formula & space group & case & method & remark & result & expt. \\
\hline
VSn3S8 & P2/m & +0.75% axial strain in the [100] direction & PBE+D3(BJ) & - & density of states N(E) averaged over approximately EF ± 0.4 eV 0.327 states/eV per atom; spin polarization near the Fermi level 48.40 %; highest spin magnetic moment among all atomic sites 0.775 Bohr magnetons; E_strain 0.436 meV atom⁻¹; uniaxial tensile stress (negative in compression) 0.868 GPa & - \\
AgAuPd2In8 & P422 & - & r²SCAN & doubtful & density of states N(E) averaged over approximately EF ± 0.4 eV 0.356 states/eV per atom & - \\
HfNbN2 & Cm & (001)-plane biaxial strain: +1% & PBEsol & - & density of states N(E) averaged over approximately EF ± 0.4 eV 0.345 states/eV per atom; E_strain 4.122 meV atom⁻¹; half-trace of the in-plane stress tensor (compression negative) 6.152 GPa & - \\
TaNb5N6 & P-62m & (0001) in-plane biaxial strain of +1.6%, no out-of-plane cell relaxation & r²SCAN & - & density of states N(E) averaged over approximately EF ± 0.4 eV 0.191 states/eV per atom & - \\
Ni9Al3C & P4/mmm & - & LDA & - & density of states N(E) averaged over approximately EF ± 0.4 eV 0.642 states/eV per atom & - \\
PtPdAu2 & P2/m & - & rSCAN & doubtful & density of states N(E) averaged over approximately EF ± 0.4 eV 0.572 states/eV per atom & - \\
CoNi4Si10 & R-3m & -2% axial strain in the [0001] direction & PBE & - & density of states N(E) averaged over approximately EF ± 0.4 eV 0.239 states/eV per atom; E_strain 3.898 meV atom⁻¹; uniaxial tensile stress (negative in compression) -4.855 GPa & - \\
LiZnC12 & P6/mmm & (11-20)-plane biaxial strain: +1.6% & PBE & - & density of states N(E) averaged over approximately EF ± 0.4 eV 0.134 states/eV per atom; E_strain 6.058 meV atom⁻¹; half-trace of the in-plane stress tensor (compression negative) 4.372 GPa & - \\
B2 MnAu & - & - & PBE & - & density of states N(E) averaged over approximately EF ± 0.4 eV 0.595 states/eV per atom; highest spin magnetic moment among all atomic sites 3.881 Bohr magnetons & MnAu (CsCl type, tetragonally distorted at room temperature, P4/mmm): ordered moment 4.6 μB (for Mn, extrapolated to 0 K) \\
TiMoGe4 & P2/c & fixed TiMoSi4 cell & r²SCAN & - & density of states N(E) averaged over approximately EF ± 0.4 eV 0.398 states/eV per atom & - \\
AlB5P6 & Amm2 & - & LDA & - & density of states N(E) averaged over approximately EF ± 0.4 eV 0.064 states/eV per atom & - \\
Ti2NbCo4Al5 & Pm & (100)-plane biaxial strain: -1.5% & PBEsol & - & density of states N(E) averaged over approximately EF ± 0.4 eV 0.773 states/eV per atom; E_strain 5.119 meV atom⁻¹; half-trace of the in-plane stress tensor (compression negative) -4.249 GPa & - \\
TiSe2 & Pa-3 & under 2 GPa & LDA & - & density of states N(E) averaged over approximately EF ± 0.4 eV 0.739 states/eV per atom; H − H(1T) 299.7 meV atom⁻¹ & - \\
HfZrC2 & P4/mmm & - & revPBE & - & density of states N(E) averaged over approximately EF ± 0.4 eV 0.151 states/eV per atom & - \\
SnZnS2 & I4/mcm & fixed SnZnSe2 cell & PBE & - & density of states N(E) averaged over approximately EF ± 0.4 eV 0.517 states/eV per atom & - \\
perovskite LaVO3 & Pnma & spin-unpolarized & r2SCAN+rVV10 & - & density of states N(E) averaged over approximately EF ± 0.4 eV 0.668 states/eV per atom & - \\
V2S3Se & P-6m2 & ordered P-6m2 structure with 20% unlike-atom pairs & r²SCAN & - & density of states N(E) averaged over approximately EF ± 0.4 eV 0.237 states/eV per atom; spin polarization near the Fermi level -24.31 %; highest spin magnetic moment among all atomic sites 0.935 Bohr magnetons & - \\
V2WMoTe8 & Pmm2 & (010) in-plane biaxial strain of +1.5%, no out-of-plane cell relaxation & rev-vdW-DF2 & doubtful & density of states N(E) averaged over approximately EF ± 0.4 eV 0.543 states/eV per atom; E_strain 4.909 meV atom⁻¹ & - \\
Be3Ti & R-3m & under uniaxial strain of +2.4% in the [11-20] direction, other dimensions fixed & r²SCAN & - & density of states N(E) averaged over approximately EF ± 0.4 eV 0.336 states/eV per atom; spin polarization near the Fermi level 0.02 %; highest spin magnetic moment among all atomic sites 0.761 Bohr magnetons & - \\
RuCo2TiSi8 & P4/mmm & on the lattice of RuCo2NiSi8 & SCAN & - & density of states N(E) averaged over approximately EF ± 0.4 eV 0.413 states/eV per atom & - \\
LiCu2F5 & Cmcm & +2.4% axial strain in the [001] direction & vdW-DF2 & - & density of states N(E) averaged over approximately EF ± 0.4 eV 0.682 states/eV per atom; highest spin magnetic moment among all atomic sites 0.001 Bohr magnetons & - \\
IrAl5Cu & P-6m2 & (0001) in-plane biaxial strain of +4.5%, no out-of-plane cell relaxation & PBE & - & density of states N(E) averaged over approximately EF ± 0.4 eV 0.430 states/eV per atom; half-trace of the in-plane stress tensor (compression negative) 7.420 GPa & - \\
Mn2TeSe & P3m1 & in the ferromagnetic phase & TPSS & doubtful & density of states N(E) averaged over approximately EF ± 0.4 eV 0.313 states/eV per atom; spin polarization near the Fermi level -34.72 % & - \\
Mn3CuZn4 & Im-3m & - & PBEsol & - & density of states N(E) averaged over approximately EF ± 0.4 eV 0.545 states/eV per atom; highest spin magnetic moment among all atomic sites 3.264 Bohr magnetons & - \\
BeAu4Se6 & R-3m & - & rSCAN & - & density of states N(E) averaged over approximately EF ± 0.4 eV 0.325 states/eV per atom & - \\
Hf4Ti2CN5 & P-3m1 & - & TPSS & - & density of states N(E) averaged over approximately EF ± 0.4 eV 0.286 states/eV per atom & - \\
Ta2Mo2S5Te3 & Cm & - & PBE+D3(BJ) & doubtful & density of states N(E) averaged over approximately EF ± 0.4 eV 0.451 states/eV per atom & - \\
Li13Sn5 & P-3m1 & - & WC & - & density of states N(E) averaged over approximately EF ± 0.4 eV 0.189 states/eV per atom & - \\
YScPt2Ga10 & Pmmm & - & LDA & - & density of states N(E) averaged over approximately EF ± 0.4 eV 0.340 states/eV per atom & - \\
Hf3Ta2S6Se4 & P3m1 & (0001)-plane biaxial strain: +2.4% & PBE+D3(BJ) & - & density of states N(E) averaged over approximately EF ± 0.4 eV 0.312 states/eV per atom; E_strain 11.98 meV atom⁻¹; half-trace of the in-plane stress tensor (compression negative) 3.731 GPa & - \\
alpha-Ta5Si3 & - & (001)-plane biaxial strain: +0.8% & PBEsol & - & density of states N(E) averaged over approximately EF ± 0.4 eV 0.379 states/eV per atom; E_strain 2.675 meV atom⁻¹; half-trace of the in-plane stress tensor (compression negative) 3.422 GPa & - \\
MnP-type NiSi & Pnma & - & PBE+SOC & - & density of states N(E) averaged over approximately EF ± 0.4 eV 0.267 states/eV per atom & - \\